| formula | case | method | vacuum-aligned highest occupied eigenvalue of the initial slab [eV] | slab ε_LUMO referenced to the vacuum level (before reaction) [eV] | energy of the slab's highest occupied state with respect to vacuum after reaction and desorption of any gaseous byproduct [eV] | position of the reacted slab's lowest empty electronic state relative to E_vac after release of any product gas [eV] |
|---|---|---|---|---|---|---|
| SiO₂(101) (α-cristobalite, 4.9 single silanols/nm²) | reaction O-GaEt2* + OH → O-GaEt(CH2CH2)* + H2O (hydrogen abstraction by a radical; following O-H* + GaEt3 → O-GaEt2* + C2H6; the grafted Ga is bonded to one O and one OH of the surface), 1.63 nm² cell | r2SCAN+rVV10 | -6.14 | -1.47 | -4.21 | -1.82 |